Crystal & Space group & Case & Method & Remark & Result \\
\hline
CuNiCo6Al4 intermetallic & I4/mmm & - & r2SCAN & doubtful: the cells may be in different spin or electronic states, so their differences needn't come from the stated change & magnetic moment 0.47 μB per atom \\
SrCa3Pt intermetallic & Pm-3m & - & vdW-DF-cx & - & density of states within about 0.4 eV of the Fermi level 0.682 states/eV per atom \\
MgCd4S3Te2 & I-4m2 & (100) slab, 4.3 Å thick layer & r2SCAN+D3(BJ)-ATM & - & electron affinity 3.72 eV \\
Re2SSeTe2 & P-1 & sheet, layer count 2 & r2SCAN+D3(BJ) & - & hole mass (harmonic mean over directions) 1.974 m_e \\
Tl5BiTe4 & C2/m & (110) surface, 8.8 Å film & HSE06 & - & calculated smallest direct gap 1.510 eV \\
CrGaF4 (chromium gallium fluoride) & C2/c & - & PBEsol & - & largest spin moment on one atom 2.502 μB \\
Hf3ZnO (hafnium zinc oxide) & Cmcm & (110) slab, 9.6 Å thick layer & r2SCAN & - & work function 3.69 eV \\
HfZrAg2 intermetallic & Cmm2 & - & PBEsol & - & density of states within about 0.4 eV of the Fermi level 0.524 states/eV per atom; shear modulus (Hill average) 56.86 GPa; Young's modulus (Hill average) 148.4 GPa; Poisson's ratio (Hill average) 0.305; longitudinal speed of sound in a polycrystal 4.386 km/s; transverse speed of sound in a polycrystal 2.322 km/s \\
Au3AgCu2 intermetallic & P4/mmm & - & PET-OMat-S (machine-learned potential) & - & shear modulus (Hill average) 26.41 GPa; Young's modulus (Hill average) 74.07 GPa; elastic constant C11 149.4 GPa; elastic constant C12 106.9 GPa; elastic constant C13 121.7 GPa; elastic constant C33 137.8 GPa \\
CaHfS3 (calcium hafnium sulfide) & Pnma & (100) slab, 13.9 Å thick layer & HSEsol & - & calculated smallest direct gap 2.734 eV \\
Pb4SSeTe2 & C2/m & (010) surface, 6.6 Å film & HSE06 & - & electron affinity 4.24 eV \\
Pb6Cd2SeTe7 & Pm & neutral cadmium antisite on the lead site (Cd_Pb) (site 6 of 6), 32-atom host supercell & r2SCAN & - & mean outward shift of the defect site's first shell of neighbours -0.131 Å; largest shift of a host atom 0.204 Å \\
TaTi2Ni3Al18 & C2 & - & TM & doubtful: it includes the strain energy of another functional's geometry & energy of mixing from TiNiAl6 and TaNiAl6 in the C2 structure 0.616 meV/atom \\
Pt8PdCu2 & C2/m & (100) surface, 13.4 Å film & HISS & - & calculated band gap 0.00 eV \\
HgSe (mercury selenide) & Pmmn & (100) slab, 4.3 Å thick layer & HSE06 & - & electron affinity 3.93 eV \\
TeSe & P212121 & (010) slab, 6.6 Å thick layer & HSEsol & doubtful: this k-mesh is coarse for a metal & ionization energy 5.03 eV \\
Ga6Al2PNAs6 & Amm2 & - & GFN1-xTB (tight binding) & - & shear modulus (Hill average) 32.61 GPa; Young's modulus (Hill average) 83.25 GPa; highest zone-centre vibration of the computed cell 390.3 cm⁻¹; energy of mixing from Ga3AlPAs3 and Ga3AlNAs3 in the Pmm2 structure 7.920 meV/atom; Poisson's ratio (Hill average) 0.277; Vickers hardness (empirical estimate) 4.924 GPa \\
Zn2SiF8 & C2/m & (001) slab, 8.5 Å thick layer & HSE06 & - & calculated band gap 7.12 eV \\
Sr3V2O8 (strontium orthovanadate) & R-3m & magnesium incorporated on the vanadium sublattice (Mg_V), 1 out of 4 & r2SCAN & - & net spin moment of the cell 3 μB; largest spin moment on one atom 0.734 μB \\
CrMnAl intermetallic & I4mm & iron incorporated on the chromium sublattice (Fe_Cr), 1 out of 9 & r2SCAN & - & substitution energy 0.31 eV \\
MgCu2V2O8 (magnesium copper vanadium oxide) & C2/m & niobium incorporated on the vanadium sublattice (Nb_V), 1 out of 4 & PBEsol & not the ground state & lattice constant a 10.12 Å; lattice constant b 5.739 Å; lattice constant c 6.091 Å; mean distance from the doped site to its 4 nearest neighbours 1.910 Å; change in volume per atom 1.775 % \\
chalcopyrite CuInS2 & I-42d & Cr substituting for In, 1 in 8 & r2SCAN+rVV10 & - & net spin moment of the cell 3 μB; largest spin moment on one atom 3.176 μB \\
Mg2SeTe & P3m1 & (11-20) slab, 8.8 Å thick layer & PBEsol & - & electron affinity 3.46 eV \\
Pb6S2Se3Te & P-3m1 & neutral selenium-site vacancy (V_Se) (site 1 of 2), 48-atom simulation cell, with respect to the elemental phases & MACE-MPA-0 (machine-learned potential) & - & formation energy 1.83 eV \\